formula; theory; remark; thermodynamic threshold energy at 0 K [eV]
gas-phase ion-pair formation e⁻ + IrMeF2 → IrF2⁻ + CH3⁺ + e⁻; PBE0-D3(BJ)//ωB97X-D3(BJ); not checked against measurements; 9.95